Crystal	Symmetry	Theory	Wavelength (dip in reflectance) [nm]	Reflectance (dip in reflectance) [%]
intermetallic PdAuGa2	C2/m	r²SCAN	480	49
intermetallic TaVRu	P4/nmm	r²SCAN	450	58
Yb2S3	R-3c	r²SCAN	650	10
calcium gold zinc silicide (Ca2Au4ZnSi3)	P-4m2	r²SCAN	510	50